Calculations on the (100) surface of TaZn8 [I4/mmm] (16.3 Å film) with HSE06 hybrid DFT yield an electronic density of states near the Fermi level (within about 0.2 eV) of 0.305 states/eV per atom.

With v2-sregTM, we obtain for a (101)-oriented film of platinum aluminum germanide PtAl$_{4}$Ge (about 14 Å thick (on the ordered crystal's own axes), with Tl for the outermost Al) an electronic density of states near the Fermi level (within about 0.2 eV) of 0.217 states/eV per atom.

With vdW-DF3-opt1, we obtain for Ti$_{4}$AgAl$_{5}$ intermetallic [P4/mmm] an electronic density of states near the Fermi level (within about 0.2 eV) of 0.744 states/eV per atom.

Calculations on the (001) surface of nickel copper selenide Ni$_{4}$CuSe$_{8}$ [F$\bar{4}$3m] (9.9 Å film) with r2SCAN meta-GGA yield an electronic density of states near the Fermi level (within about 0.2 eV) of 0.498 states/eV per atom.

With r2SCAN meta-GGA, we obtain for the gadolinium iron carbide GdFeC$_{2}$ [Amm2] an electronic density of states near the Fermi level (within about 0.2 eV) of 0.445 states/eV per atom, a mean Fermi speed of 3.079 10⁵ m/s, a spin polarisation near the Fermi level of -39.92 % and a highest spin moment of any atom of 6.953 μB.

Calculations on the (110) surface of ScPt5Zn4 [P4/mmm] (8.2 Å film) with r2SCAN meta-GGA (remark: doubtful) yield an electronic density of states near the Fermi level (within about 0.2 eV) of 0.457 states/eV per atom.

With HSEsol, we obtain for the (110) surface of TiCu$_{8}$ intermetallic [I4/mmm] (10.9 Å film) an electronic density of states near the Fermi level (within about 0.2 eV) of 0.506 states/eV per atom.

Calculations on the (10$\bar{1}$0) surface of lanthanum platinum selenide La$_{2}$PtSe [R$\bar{3}$m] (12.0 Å film) with r2SCAN meta-GGA yield an electronic density of states near the Fermi level (within about 0.2 eV) of 0.678 states/eV per atom.

With HSE06 hybrid DFT, we obtain for a (100)-oriented film of Ta$_{5}$Ga$_{3}$ intermetallic (about 10 Å thick, with In for the outermost Ga) an electronic density of states near the Fermi level (within about 0.2 eV) of 0.570 states/eV per atom.

Calculations on MgLa$_{3}$Al intermetallic [Cmcm] with TM yield an electronic density of states near the Fermi level (within about 0.2 eV) of 1.000 states/eV per atom.

Calculations on Zr$_{4}$AuIn$_{3}$ intermetallic [P4/mmm] with HSE06 hybrid DFT yield an electronic density of states near the Fermi level (within about 0.2 eV) of 0.505 states/eV per atom.

With r2SCAN meta-GGA, we obtain for the (10$\bar{1}$1) surface of La$_{2}$Pd$_{6}$In intermetallic [P$\bar{3}$m1] (15.5 Å film) an electronic density of states near the Fermi level (within about 0.2 eV) of 0.303 states/eV per atom.

Calculations on Mg$_{3}$Au$_{2}$In intermetallic [P4/mmm] with r2SCAN+D3(BJ)-ATM (remark: doubtful) yield an electronic density of states near the Fermi level (within about 0.2 eV) of 0.303 states/eV per atom.

Calculations on the (11$\bar{2}$0) surface of Hf$_{2}$NiCu$_{3}$Al$_{2}$ intermetallic [P3m1] (10.4 Å film) with GAM yield an electronic density of states near the Fermi level (within about 0.2 eV) of 0.613 states/eV per atom.

With GGA-PBEsol, we obtain for the (101) surface of CaLaCo4Ge4 [P4/mmm] (7.4 Å film) an electronic density of states near the Fermi level (within about 0.2 eV) of 0.662 states/eV per atom.

With PBEsol+SOC, we obtain for MnB [Cmcm] an electronic density of states near the Fermi level (within about 0.2 eV) of 0.542 states/eV per atom, a highest spin moment of any atom of 1.830 μB and a largest single-atom μ$_{orb}$ (magnitude) of 0.014 μB.

Calculations on the (010) surface of niobium tungsten ruthenium oxide Nb$_{2}$WRuO$_{8}$ [Cmmm] (6.9 Å film) with HSE06 hybrid DFT yield an electronic density of states near the Fermi level (within about 0.2 eV) of 0.360 states/eV per atom.

With GGA-PBEsol, we obtain for HgZnSeTe [Pmn21] an electronic density of states near the Fermi level (within about 0.2 eV) of 0.019 states/eV per atom, a Hill shear modulus of 19.02 GPa, a Hill-averaged Young's modulus of 50.62 GPa, a Poisson's ratio from the Hill-averaged bulk and shear moduli of 0.330, a longitudinal sound velocity v$_{l}$ (polycrystalline) of 3.267 km/s and a speed of sound (shear waves, polycrystal) of 1.644 km/s.

Calculations on a (100) film of AuCu2Zn (about 8 Å thick, with Pd for the outermost Au) with vdW-DF-cx (remark: doubtful) yield an electronic density of states near the Fermi level (within about 0.2 eV) of 0.387 states/eV per atom.

Calculations on the (010) surface of ZrMo$_{3}$C$_{2}$N$_{2}$ [C2/m] (4.4 Å film) with HSE06 hybrid DFT yield an electronic density of states near the Fermi level (within about 0.2 eV) of 0.251 states/eV per atom.

With HSE06 hybrid DFT, we obtain for the (100) surface of zirconium tungsten germanide Zr$_{2}$WGe$_{2}$ [P4/mbm] (6.8 Å film) an electronic density of states near the Fermi level (within about 0.2 eV) of 0.715 states/eV per atom.

With r2SCAN meta-GGA, we obtain for the (110) surface of LaYAgCu intermetallic [F$\bar{4}$3m] (12.7 Å film) an electronic density of states near the Fermi level (within about 0.2 eV) of 0.850 states/eV per atom.

Calculations on the (101) surface of Pd4Si [P4/nbm] (9.1 Å film) with GGA-PBEsol yield an electronic density of states near the Fermi level (within about 0.2 eV) of 0.446 states/eV per atom.

Calculations on V$_{8}$Au intermetallic [I4/mmm] with r2SCAN+SOC yield an electronic density of states near the Fermi level (within about 0.2 eV) of 0.959 states/eV per atom.

Calculations on the (100) surface of Ta3NbN4 [Imm2] (7.3 Å film) with GGA-PBEsol yield an electronic density of states near the Fermi level (within about 0.2 eV) of 0.517 states/eV per atom.

With GGA-PBEsol, we obtain for a (100)-oriented film of RuIr$_{2}$Co intermetallic (about 8 Å thick ({110} on the underlying tetragonal axes), with Pt for the outermost Ru) (remark: doubtful) an electronic density of states near the Fermi level (within about 0.2 eV) of 1.376 states/eV per atom, a spin polarisation near the Fermi level of -7.61 % and a highest spin moment of any atom of 1.496 μB.

With GGA-PBEsol, we obtain for CePdCd [P-62m] an electronic density of states near the Fermi level (within about 0.2 eV) of 2.719 states/eV per atom, a spin polarisation near the Fermi level of 57.02 % and a highest spin moment of any atom of 0.505 μB.

Calculations on Ti$_{2}$TaMo$_{6}$ intermetallic [C2/m] with vdW-DF2 yield an electronic density of states near the Fermi level (within about 0.2 eV) of 0.871 states/eV per atom.

With BEEF-vdW, we obtain for the (11$\bar{2}$0) surface of AgCu$_{3}$ intermetallic [R$\bar{3}$m] (4.0 Å film) an electronic density of states near the Fermi level (within about 0.2 eV) of 0.333 states/eV per atom.

Calculations on a (001) film of YSc2Te4 (about 13 Å thick (on the ordered crystal's own axes)) with GGA-PBEsol yield an electronic density of states near the Fermi level (within about 0.2 eV) of 0.583 states/eV per atom.

Calculations on NiAgIn2 [Imm2] with DFT-LDA yield an electronic density of states near the Fermi level (within about 0.2 eV) of 0.445 states/eV per atom and a mean Fermi speed of 7.280 10⁵ m/s.

Calculations on a (100)-oriented film of palladium zirconium antimonide PdZrSb$_{2}$ (about 8 Å thick (on the ordered crystal's own axes), with Sn for the outermost Sb) with r2SCAN meta-GGA yield an electronic density of states near the Fermi level (within about 0.2 eV) of 0.631 states/eV per atom.